First-principles data

When NbTi2RuN4 (space group R3m) is calculated with r2SCAN meta-GGA, the formation energy from the elements is -1.16 eV/atom. We ran optPBE-vdW on ZrHfSeS5 (space group Pm) and found that its average volume per atom is 22.1 Å³/atom. When C2H8MgN2O4S2 (space group P21/c) (at 8 GPa) is calculated with HSEsol, the theoretical lowest direct bandgap is 4.930 eV. When RaHg2P2 (space group P-3m1) is calculated with TM, the average volume per atom is 26.2 Å³/atom. When Au2CO3 (space group P21/m) is calculated with GAM (remark: doubtful: it includes the strain energy of another functional's geometry), the formation energy from the elements is -0.46 eV/atom. When Pd7Cu (space group I4/mmm) (on the lattice of Ag7Cu) is calculated with r2SCAN meta-GGA, the compression modulus is 80 GPa. We ran DFT-LDA on RuZrVN2 (space group R3m) and found that its net magnetization is 0.23 μ_B/atom. We ran DFT-LDA on AlNiRhMn (space group Pmmm) and found that its element-resolved orbital moment for the most magnetic element is 0.018 μB. When Al2In3P4Sb (space group R3m) is calculated with HSE06 hybrid DFT (remark: doubtful: it includes the strain energy of another functional's geometry), the formation energy from the elements is -0.36 eV/atom. When InAuPd (space group I4mm) is calculated with r2SCAN meta-GGA, the cell parameter a is 3.470 Å, the length of lattice vector c is 8.831 Å, the D_calc is 13.06 g/cm³, the mean nearest-neighbour (NN) spacing is 2.839 Å, the shortest Au nearest-neighbour distance is 2.884 Å and the distance from Au to its farthest first-shell neighbor is 2.899 Å. When corundum-type In2O3 (space group R-3c) (+1.5% shear strain between [0001] and [1-100]) is calculated with HSE06 hybrid DFT (remark: doubtful), the directionally averaged hole effective mass (harmonic mean) is 1.498 m₀. We ran r2SCAN-L on HgCdBe6Se8 (space group F-43m) (at the lattice parameters of Be6CdHgS8) and found that its photon energy at which the absorption coefficient reaches 10 μm⁻¹ is 3.446 eV, its optical reflectivity at a wavelength of 589 nm is 22.73 %, its RI at 589 nm is 2.822, its extinction coefficient k at 589 nm is 0.000, its RI at 193 nm is 3.197 and its extinction coefficient k at 193 nm is 2.384.